Computed values

A Ga atom (bonded to 4 O; 3.67 Å from the defect) at an O vacancy (charge +2; the missing O was bonded to 1 In and 2 Ga; nearest metals Ga at 1.9 Å, Ga at 2.0 Å, In at 2.6 Å, In at 3.0 Å and Zn at 3.5 Å) in low-density a-InGaZnO4 (ρ = 5.24 g/cm³) was studied in DFT-r2SCAN (remark: not checked against measurements; a learned potential made the glass; without the cell's charged background, about 0.2 eV higher per unit of positive charge; with the core hole its sign may differ), where its ΔEB(Ga 1s, initial state) with respect to the pristine-film Ga average equals 0.46 eV and its ΔEB(Ga 1s, initial state) with respect to the same site in the defect-free cell equals 0.23 eV.